r2SCAN+rVV10 run on Si(110) covered with hydrogen except at the reacting site, band of the Si-H stretch of SiH bonded to three Si (2 modes per cell) at the reacting site after the step SiH3CH3(g) → SiH2CH3* + H* (at two bonded surface atoms (bare Si and bare Si)), 1.3 nm² supercell (remark: the product may have lower forms) finished: mean length of the bonds involved in the stretch = 1.496 angstrom, longitudinal interatomic force constant (Cartesian IFC) of the bond = 15.7 eV/Å²
r2SCAN+rVV10 run on alpha-cristobalite SiO2 (101) surface carrying 4.9 × 10¹⁴ NH2/cm², band of the symmetric N-H stretch of weakly hydrogen-bonded NH2 bonded to Si (the higher in wavenumber of 2 such; 2 modes per cell) at the reacting site before the step N-H* + Hf(NEtMe)4 → N-Hf(NEtMe)3* + HNEtMe, 1.6 nm² supercell (remark: one of several forms of this termination) finished: mean length of the bonds involved in the stretch = 1.015 angstrom, longitudinal interatomic force constant (Cartesian IFC) of the bond = 40.7 eV/Å², hydrogen-bonded H···N separation = 2.47 angstrom